DFT results

Within DD-PBE0 on HSE06 geometries, the complex formed by a Ta-for-Hf substitution and a Sc-for-Hf substitution in o-HfO2 [#29] (charge -1, spin 1/2, about C1 symmetry, nucleus: Sc with 7 O at 2.12 to 2.34 Å, part of the defect, 3.67 Å from the atom with the most spin) (remark: transition-metal guests' couplings missed their lab check; the electron may be partly the host's own) is found to have a ⁴⁵Sc isotropic hfc constant of 0.42 MHz and an anisotropic hyperfine constant b of ⁴⁵Sc (A∥ = a + 2b) of 0.41 MHz.